Task: estimate the r2SCAN+rVV10 result for Ba4In2Te2Se5 in Pnma.
Answer: density 4.72 g/cm³, energy above competing phases 194 meV/atom and cohesive energy 4.05 eV/atom

Q: What does r2SCAN+rVV10 give for Cs2CaCl4 in I4/mmm, tetragonal?
A: The density is 3.05 g/cm³, the energy above competing phases is 7 meV/atom and the cohesive energy is 3.87 eV/atom.

Q: What does r²SCAN give for Ba2CuZr3F20 in P1?
A: The density is 4.26 g/cm³, the energy above competing phases is 39 meV/atom and the cohesive energy is 5.20 eV/atom.

Q: What does HSEsol give for Ca7Sc16SnSe32 in C2/m, monoclinic?
A: The density is 4.36 g/cm³ and the energy above competing phases is 14 meV/atom.

Q: What does r²SCAN give for 2H delafossite CuGaO2?
A: The density is 6.30 g/cm³, the energy above competing phases is -12 meV/atom and the cohesive energy is 4.61 eV/atom.
As measured, CuGaO2 (R-3m) has a density of 6.034 g/cm³ (X-ray).

Task: estimate the r²SCAN result for La3Cu2 in I4/mmm, tetragonal.
Answer: density 6.70 g/cm³, energy above competing phases 45 meV/atom, cohesive energy 4.01 eV/atom and states at Fermi level 0.88 per eV per atom

Q: What does r²SCAN give for HfTa3C4 in P2/c, monoclinic?
A: The density is 14.01 g/cm³, the energy above competing phases is 0 meV/atom, the cohesive energy is 8.40 eV/atom and the states at Fermi level is 0.31 per eV per atom.

Q: What does optB86b-vdW give for Rb2AgBiF6 in Fm-3m, cubic?
A: The density is 4.99 g/cm³ and the energy above competing phases is 69 meV/atom.

Task: estimate the r²SCAN result for Ga5Ge in Cmmm, orthorhombic.
Answer: density 6.44 g/cm³, energy above competing phases 202 meV/atom, cohesive energy 2.81 eV/atom and states at Fermi level 0.36 per eV per atom

Task: estimate the r²SCAN result for LaCo5P3 in Cmcm, orthorhombic.
Answer: density 7.42 g/cm³, energy above competing phases -5 meV/atom, cohesive energy 4.91 eV/atom and states at Fermi level 0.43 per eV per atom
As measured, it has a density of 7.22 g/cm³ (X-ray density, X-ray diffraction).

Task: estimate the r²SCAN result for CuRhS4 in P2_1/c, monoclinic.
Answer: density 5.14 g/cm³, energy above competing phases 10 meV/atom, cohesive energy 3.92 eV/atom and states at Fermi level 0.31 per eV per atom

Task: estimate the r²SCAN result for PbZr15O32 in P1, triclinic.
Answer: density 6.07 g/cm³, energy above competing phases 9 meV/atom and cohesive energy 7.29 eV/atom

Q: What does r2SCAN+rVV10 give for C2H2N6 in P2_1/c, monoclinic?
A: The density is 1.95 g/cm³, the energy above competing phases is 412 meV/atom and the cohesive energy is 4.61 eV/atom.

Task: estimate the r2SCAN+rVV10 result for Cu4Zn3Ga2 in R-3m.
Answer: density 8.11 g/cm³, energy above competing phases 25 meV/atom, cohesive energy 3.17 eV/atom and states at Fermi level 0.25 per eV per atom

Task: estimate the r2SCAN+rVV10 result for MgRuB in Fddd.
Answer: density 5.81 g/cm³, energy above competing phases 39 meV/atom, cohesive energy 5.19 eV/atom and states at Fermi level 0.22 per eV per atom

Q: What does r2SCAN+rVV10 give for tetragonal PrVO4 in I4_1/amd, tetragonal?
A: The density is 4.82 g/cm³ and the energy above competing phases is -233 meV/atom.
Experimentally, it has a density of 4820 kg/m³, or 4.82 g/cm³.